the Na2ZnF4 (111) surface [Pbam] was studied in r2SCAN, where its ionization energy equals 6.9 eV. the red lead (110) surface [Pbam] was studied in r2SCAN, where its ionization energy equals 5.5 eV. Within r2SCAN, the ilmenite-type magnesium metastannate (0001) surface is found to have an ionization energy of 6.2 eV. Within r2SCAN, the Na3LiHf2S6 (131) surface [C2/m] is found to have an ionization energy of 5.8 eV. The (021) surface of Cu3InO6 [Cmmm] was studied in r2SCAN, where its ionization energy equals 6.1 eV. Within r2SCAN+rVV10, the La2ZnO4 (210) surface [Pnma] is found to have an ionization energy of 5.0 eV. Within r2SCAN, the Ba3CaSn2O6 (0001) surface [P-3m1] is found to have an ionization energy of 3.6 eV. Within r2SCAN+rVV10, the (100) surface of Hg4BeSe5 [I-4] is found to have an ionization energy of 5.5 eV. Within r2SCAN+rVV10, the BiSc3S6 (101) surface [P21/m] is found to have an ionization energy of 5.4 eV. Within r2SCAN, the Hg2SeS (110) surface [P-4m2] is found to have an ionization energy of 5.6 eV. Within r2SCAN, the Ba2HgO3 (10-14) surface [R-3m] is found to have an ionization energy of 3.9 eV. the NaGeSbO5 (100) surface [C2/c] was studied in r2SCAN+rVV10, where its ionization energy equals 6.9 eV.